With rev-vdW-DF2, we obtain for Al(Me-amd)(CH3)2 adsorbed on Al/Rh-terminated RhAl(110) (Me-amd: N,N'-dimethylacetamidinate) a shortest bond from adsorbate Al to surface Rh of 2.60 Å, a shortest bond from adsorbate Al to surface Al of 2.97 Å, a shortest bond from adsorbate N to surface Al of 1.99 Å, a shortest bond from adsorbate N to surface Rh of 2.23 Å, a longest Al-C bond length within the adsorbate of 2.01 Å and a longest C-N bond length within the adsorbate of 1.49 Å.

With r2SCAN-D4//ωB97X-D3(BJ), we obtain for gaseous Sn(NMe2) (name: (dimethylamido)tin) (remark: not checked against measurements) a vertical ionization energy of 6.41 eV, an adiabatic ionization energy of 6.41 eV, a vertical electron affinity of 0.57 eV, an adiabatic electron affinity of 0.76 eV and an anion vertical detachment energy of 0.94 eV.

With ωB97M-V//PBE0-D3(BJ) in PySCF, we obtain for the gas-phase reaction SeH(OH) → Se + H2O (remark: not checked against measurements) a reaction enthalpy at 298 K of 80.8 kJ/mol.

With RPBE on r2SCAN geometries, we obtain for a primary knock-on germanium atom in Ge [No. 227] (bonded to 4 Ge, 144-atom cell at 0 K, kicked along [-1 -0.48 0.9], 16° from pointing at a bonded neighbour, on a line that passes 0.7 Å from the Ge atom 2.4 Å ahead, one trajectory after a recoil of 13.1 eV) (remark: not checked against measurements) a potential energy over the perfect crystal's (at the trajectory's highest frame) of 9.77 eV.

Calculations on dissociative electron ionisation of an isolated TaF$_{4}$(NH$_{2}$) molecule into TaF$_{3}$(NH$_{2}$)⁺, atomic fluorine and 2 outgoing electrons with B2GP-PLYP-D3(BJ)//ωB97X-D3(BJ) (remark: not checked against measurements) yield a thermochemical threshold energy at 0 K of 13.01 eV.

Calculations on monoclinic (P21/c) Hf0.25Zr0.75O2 with Ba on 6.25% of the cation sites and compensating vacancies on 3.12% of the O sites (stress-free, one quasi-random Zr23Hf7Ba2O62 cell) with HSE06 (remark: not checked against measurements) yield a mean optical permittivity of 4.41.

Calculations on CH$_{3}$O on Ir(111) with r2SCAN+rVV10//rev-vdW-DF2 (remark: the same calculation in rev-vdW-DF2 missed its lab check) yield a formation energy (against CH4(g), H2O(g) and H2(g)) of 1.09 eV.

With rev-vdW-DF2 on r2SCAN+rVV10 geometries, we obtain for a lone tungsten (W) atom on free-standing pristine monolayer 1H-WSe$_{2}$, lattice stretched 6% in both in-plane directions (remark: the same calculation in r2SCAN+rVV10 missed its lab check) a binding energy (at its deepest site, against the free atom, positive if bound) of 6.31 eV and an energy relative to the free atom (at the transition state for passing through) of -3.54 eV.